Task: estimate the DFT (PBEsol) result for hexagonal In2SrAs2 in P6_3/mmc, No. 194 (uniaxial strain ε = -3.6% along [11-20]).
Answer: lowest zone-centre optic mode frequency (negative when imaginary) 29.50 1/cm

Task: estimate the r2SCAN meta-GGA result for hexagonal NbTaC2 in P-6m2, No. 187 (biaxial ε∥ = +1.6%, (0001) plane).
Answer: lowest zone-centre optic mode frequency (negative when imaginary) 199.8 1/cm

Task: estimate the PBEsol+D3(BJ) result for tetragonal GaLiO2 in P4/mmm, No. 123 (uniaxial strain ε = +1.6% along [001]).
Answer: lowest zone-centre optic mode frequency (negative when imaginary) 175.3 1/cm

Task: estimate the rev-vdW-DF2 result for CdI2-type HfSe2 (+3% biaxial strain parallel to (0001), zero out-of-plane strain).
Answer: lowest zone-centre optic mode frequency (negative when imaginary) 88.07 1/cm

Task: estimate the PET-OMat-S (machine-learned potential) result for a nanosheet of H2CdO2.
Answer: lowest zone-centre optic mode frequency (negative when imaginary) 205.6 1/cm

Task: estimate the SevenNet-l3i5 (machine-learned potential) result for hexagonal Ir3ZrB2 in P6/mmm, No. 191.
Answer: lowest zone-centre optic mode frequency (negative when imaginary) -26.73 1/cm

Q: What does MACE-MPA-0 (machine-learned potential) give for tetragonal Ti2La2O5Se in P4/mmm, No. 123?
A: The lowest zone-centre optic mode frequency (negative when imaginary) is -109.7 1/cm.

Q: What does DFT (PBEsol) give for trigonal SnMg4SiO8 in P3m1, No. 156?
A: The lowest zone-centre optic mode frequency (negative when imaginary) is 97.54 1/cm, the mean high-frequency relative permittivity is 3.242, the zero-frequency electronic refractive index (directional average) is 1.801 and the double refraction (ne − no) is 0.064.

Q: What does r²SCAN+D4 give for RbCdF3 in Pm-3m (on the lattice of RbZnF3)?
A: The lowest zone-centre optic mode frequency (negative when imaginary) is -72.28 1/cm, the mean high-frequency relative permittivity is 2.447, the zero-frequency electronic refractive index (directional average) is 1.564 and the double refraction (ne − no) is 0.000.

Task: estimate the DFT (PBE) result for a nanosheet of Sn2SeS3 (ε_biax = +1.5% in plane).
Answer: lowest zone-centre optic mode frequency (negative when imaginary) 65.02 1/cm

Q: What does PBE+D3(BJ) give for rhombohedral GaS in R-3m, No. 166 (uniaxial strain ε = -2% along [1-100])?
A: The lowest zone-centre optic mode frequency (negative when imaginary) is 69.54 1/cm.

Task: estimate the vdW-DF-cx result for wurtzite LiBr.
Answer: lowest zone-centre optic mode frequency (negative when imaginary) 42.38 1/cm